With r²SCAN, we obtain for the bismuth iron sulfide Bi4FeS7 (C2/m) (remark: without LO-TO splitting) a top optical phonon of 304 cm-1.
Calculations on Hf2RuPdSb2 (I-42d) with r²SCAN (remark: without LO-TO splitting) yield a top optical phonon of 217 cm-1.
Calculations on Mg3Ni3MnO8 (R-3m) with r2SCAN+U (remark: without LO-TO splitting) yield a top optical phonon of 608 cm-1.
With r²SCAN, we obtain for Bi3(TeO6)(BO3) (P63) (remark: without LO-TO splitting) a top optical phonon of 1280 cm-1.
With r2SCAN+rVV10, we obtain for Ba3SiS5 (Pnma) (remark: without LO-TO splitting) a top optical phonon of 564 cm-1.
Calculations on beta-FePO4 with r2SCAN+U (remark: has imaginary modes; without LO-TO splitting) yield a top optical phonon of 1202 cm-1.
Calculations on PdAuF5 (C2/c) with r²SCAN (remark: has imaginary modes; without LO-TO splitting) yield a top optical phonon of 511 cm-1.
With r²SCAN, we obtain for the Ta-Co compound TaCo3 (R-3m) (remark: without LO-TO splitting) a top optical phonon of 292 cm-1.
Calculations on Cu3GeO4 (Pmn21) with r²SCAN (remark: without LO-TO splitting) yield a top optical phonon of 762 cm-1.
Calculations on SrMnGe2O6 (C2/c) with r2SCAN+U (remark: without LO-TO splitting) yield a top optical phonon of 826 cm-1.
With r2SCAN+U, we obtain for the barium titanium tantalum oxide Ba3TiTa2O9 (P-1) (remark: has imaginary modes; without LO-TO splitting) a top optical phonon of 755 cm-1.
Calculations on the yttrium silver chromium oxide YAgCr2O8 (I-4m2) with r²SCAN (remark: without LO-TO splitting) yield a top optical phonon of 936 cm-1.
Calculations on the indium vanadium oxide In2VO5 (Cmcm) with r2SCAN+U (remark: has imaginary modes; without LO-TO splitting) yield a top optical phonon of 785 cm-1.
With r2SCAN+rVV10, we obtain for the barium aluminum telluride Ba2AlTe4 (P21/m) (remark: has imaginary modes; without LO-TO splitting) a top optical phonon of 338 cm-1.
With r²SCAN, we obtain for AgIn(SO4)2 (C2/m) (remark: without LO-TO splitting) a top optical phonon of 1273 cm-1.
With r2SCAN+rVV10, we obtain for ordered BiTe0.5S2.5 (Cmcm) (remark: has imaginary modes; without LO-TO splitting) a top optical phonon of 366 cm-1.